First-principles data

Within r2SCAN+rVV10, hydrogenated amorphous silicon (a-Si:H) containing 10% hydrogen (H12Si108 supercell) (over 5 realizations of a 120-atom cell) (remark: a learned potential made the glass) is found to have a density of 2.16 g/cm³. Within PBEsol ΔSCF on r2SCAN+rVV10 geometries, a C atom (in C3H7Cl2Si; bonded to 3 H and C) of reacted Si(nPr)Cl3 (split into C3H7Cl2Si (on O) and Cl (on Si)) on dried amorphous SiO2, with strained, exposed Si and 1.4 free OH per nm² (coverage 0.69 per nm²) (remark: not checked against measurements; one small patch, and a learned potential made the glass; the surface is metastable, as it has a lower form; other products may be lower) is found to have a core-level C 1s binding-energy shift (relative to C bonded to 3 H and C in gaseous Si(nPr)Cl3) of -0.37 eV. The etch step (*N)SiF3 + FNO(g) → *N(NO) + SiF4(g) (FNO breaking the last Si-N back bond; once the site has reacted with 2 HF) on amorphous Si3N4 surface with 4.3 F/nm² and 4.3 NH/nm² (reaction site: Si, initial bonds to F: 1.57, 1.58 and 1.58 Å, to N: 1.67 Å, bond broken: 1.67 Å, cell area: 1.16 nm²) was studied in HSE06-D3(BJ)//r2SCAN+rVV10 (remark: one patch of a glass that a learned potential made; one site of one small amorphous model; the surface is metastable, as it has a lower form), where its calculated pre-reaction bandgap of the thin slab with surface states equals 5.08 eV, its highest occupied level of the slab relative to the vacuum level before reaction equals -6.86 eV and its pre-reaction lowest unoccupied energy level of the slab with respect to vacuum equals -1.79 eV. MoO2Cl2 adsorbed on a full inhibitor layer of pyridine (bound by pyridine → C5H4N* + H*; 3.8 per nm²) on clean C54-TiSi2(001) surface (slab cell with a surface area of 1.57 nm²) was studied in optB88-vdW//r2SCAN+rVV10 (remark: not checked against measurements; it binds more strongly between the inhibitors; the adsorbed precursor is ionized, so this holds only at about one per cell; the slab has a lower form), where its molecular ΔE_ads (negative for binding) equals -1.35 eV. Within r2SCAN+rVV10, BMe3 adsorbed on bare Si(100), with buckled dimers (p(2×2)) (coverage 0.85 per nm², intact) (remark: at best metastable, as a reacted form is lower in r2SCAN+rVV10) is found to have a net Bader charge of the adsorbate of -0.29 e and a vacuum level shift upon adsorption of 0.33 eV. the reaction 5/3 Al(C2H5)3(g) + 1/2 [CoCl2]2(g) → CoAl(s) + 2/3 AlCl3(g) + 5 C2H4(g) + 5/2 H2(g) was studied in ωB97M-V with measured sublimation enthalpies and rev-vdW-DF2's formation energy of the solid (remark: this method missed its lab check), where its reaction enthalpy at 298 K equals 0.66 eV. tetragonal (P42/nmc) ZrO2:Lu with Lu at a cation-site fraction of 6.25% and compensating V_O at an O-site fraction of 1.56% (-2% biaxial strain relative to the polar phase's (111) plane, lowest-energy orientation for this phase, one Zr30Lu2O63 SQS cell) was studied in HSE06 on r2SCAN+rVV10 geometries (remark: not checked against measurements), where its calculated band-gap energy (counting any defect levels) equals 5.60 eV. Within rev-vdW-DF2//r2SCAN+rVV10, the etch step HBr(g) → Br (on 1 Ti) + H (on 1 O) (HBr splitting its H-Br bond, starting over Ti and O) on fluorinated anatase TiO2(001), with 4.7 terminal F per nm² (A = 1.28 nm² per surface cell) (remark: not checked against measurements; a higher saddle may lie on the way; the saddle covers only a later part of the step; the saddle covers only part of the step) is found to have an energy barrier for the back reaction of 0.63 eV. Within DD-RSH-CAM, substitutional H on the As site (H_As) in ordered In0.75Al0.25As in #215 (ordered phase of the alloy) (remark: spin-orbit coupling matters here, and is left out) is found to have a (+2/0) level relative to the valence band maximum of 0.45 eV and a (+2/0) level's depth below the conduction band minimum of 0.70 eV. Within r2SCAN+rVV10, the reaction Si-O + HCl → Si-Cl + H-O of one molecule with one Si-O bond in organosilica glass (SiCOH) with Si:CH3 = 3:1 (model composition Si30C10O55H30) (scission of a representative 1.62 Å bond, with 4 O around the attacked silicon and 2 Si subtending 132° at the leaving oxygen) (remark: the glass is a bond-switching model; the highest of 2 saddles) is found to have a zero-point energy (ZPE) contribution to the transition state energy, referenced to the isolated molecule and the empty glass of 0.11 eV. An O atom (in CH3O; bonded to C, and to Ga of the surface) of reacted MeOH (split into CH3O (on Ga) and H (on N)) on GaN(10-10) (clean surface) (surface coverage 1.01 nm⁻²) was studied in r2SCAN ΔSCF on r2SCAN+rVV10 geometries (remark: not checked against measurements; other products may be lower), where its shift in oxygen 1s binding energy from that of oxygen bonded to hydrogen and carbon in methanol vapour equals -3.74 eV, its initial-state part of the O 1s shift (relative to O bonded to H and C in gaseous MeOH) equals -0.94 eV and its final-state (screening) part of the O 1s shift (relative to O bonded to H and C in gaseous MeOH) equals -2.80 eV. Within DFT-r2SCAN, the N self-interstitial adjacent to H at an interstitial site (N_i–H_i) in 2H-AlN (q = -2) (remark: such values missed their lab check) is found to have a N 1s binding energy shift relative to defect-free bulk in the initial-state approximation (single atom 1.2 Å from the defect centre) of -1.47 eV, a N 1s binding energy shift relative to defect-free bulk in the initial-state approximation (single atom 1.6 Å from the defect centre) of -1.46 eV, a nitrogen 1s initial-state core-level shift (CLS) in binding energy with respect to the pristine crystal, for the one atom with the lower value among 2 inequivalent types 2.5 Å from the center of the defect of -1.21 eV, an initial-state N 1s core-level binding energy shift relative to the pristine crystal for an atom 2.5 Å from the defect center (higher value of 2 inequivalent site types at that distance) of -1.00 eV, a N 1s binding energy shift relative to defect-free bulk in the initial-state approximation (single atom 2.9 Å from the defect centre) of -1.32 eV and a nitrogen 1s initial-state core-level shift (CLS) in binding energy with respect to the pristine crystal, for the one atom with the lower value among 2 inequivalent types 3.0 Å from the center of the defect of -1.23 eV.